| compound | case | method | remark | infrared intensity lost (per cell, as that of one line of the same height) [km/mol] |
|---|---|---|---|---|
| OH-terminated α-cristobalite SiO2(101) with 4.9 single Si-OH groups per nm² | loss peak (mostly the Si-O stretch of O bonded to Hf and Si) in the infrared difference spectrum (after less before, reacting groups only, field normal to the surface, 20 cm-1 line width) of the step O-Hf(NEtMe)(OH)2* + H2O → O-Hf(OH)3* + HNEtMe (earlier: Hf(NEtMe)4 binds at O-H and loses NEtMe as HNEtMe, then H2O replaces the grafted group's NEtMe with OH, releasing HNEtMe (twice)), 1.6 nm² surface cell | r²SCAN+rVV10 | not checked against measurements; the product may have lower forms | 140 |
| β-Si3N4(0001) with 6.0 NH2 and 6.0 NH per nm² | loss peak (mostly the N-H stretch of hydrogen-bonded NH2 bonded to Hf and Si) in the infrared difference spectrum (after less before, reacting groups only, field normal to the surface, 20 cm-1 line width) of the step N-HfCl(NH2)2* + NH3 → N-Hf(NH2)3* + HCl (earlier: HfCl4 binds at N-H and loses Cl as HCl, then NH3 replaces the grafted group's Cl with NH2, releasing HCl (twice)), 1.5 nm² cell | r²SCAN+rVV10 | not checked against measurements; the product may have lower forms | 13 |